Crystal	System	Method	Remark	Result
pristine Ru(0001) compared to a-SiO2 with a surface OH density of 4.1 per nm²	initial uptake of bis(cyclopentadienyl)ruthenium after the inhibitor butylphosphonic acid (100 Pa; a full layer wherever it stays), p_precursor = 10 Pa	transition-state theory on optB88-vdW//r2SCAN+rVV10 (no better than guessing on published processes)	r2SCAN+rVV10 missed its lab check on sticking probabilities; first steps on ideal surfaces, not a film's selectivity; one patch of a glass that a learned potential made; the slab has a lower form; this approach missed its lab check on selectivity; uptake on Ru(0001) is rough	log10 of the uptake rate on Ru(0001) over that on SiO2 (150 °C) -31.9; log10 of the uptake rate on Ru(0001) over that on SiO2 (250 °C) -25.7
Pb substituting for Al at the Σ5 (210)[001] symmetric tilt grain boundary in fcc Al	one Pb atom per 0.18 nm² of boundary, pulled along its normal at 0 K with the lateral lattice held, 32-site bicrystal 4.0 Å across at its narrowest with boundaries 15 Å apart	GGA-PBEsol	not checked against measurements; usually a few % past an instability	ideal tensile strength (the highest normal stress) 6.4 GPa
the aqueous conversion of [TaO(C6H4O2)(OH)2(H2O)]⁻ (distorted octahedral, singlet, ligand bound by 2 phenolic O) to [TaO(C6H4O2)(OH)2]⁻ (square pyramidal, singlet, ligand bound by 2 phenolic O)	balanced by liquid water; ligand, in any protonation state: catecholate	LC-ωPBE-D3(BJ)/SMD//B3LYP-D4 with no outer waters	not checked against measurements	standard Gibbs energy change at 25 °C 4.7 kJ/mol
Ru solute atom at the Σ3 (111) symmetric tilt grain boundary about [1-10] in fcc Cu	substitutional at a Cu site 2.1 Å from the GB plane, one solute per 0.66 nm²	r²SCAN	this method missed its lab check	segregation energy from a substitutional site in bulk Cu (negative if bound) 0.05 eV